First-principles data

Task: estimate the DFT (PBEsol) result for the band of the Hf-O stretch of OH bonded to Hf (one mode per cell) at the reacting site after the step Hf-O-H* + AlMe3 → Hf-O-AlMe2* + CH4 (earlier: HfCl4 binds at O-H and loses Cl as HCl, then H2O replaces the grafted group's Cl with OH, releasing HCl (three times)) on α-cristobalite SiO2(101) with 4.9 single silanols per nm² (1.6 nm² cell) (remark: such values missed their lab check in r2SCAN+rVV10; the product may have lower forms; less sure, as it couples to atoms that were held).
Answer: vibrational frequency in the harmonic approximation 604 1/cm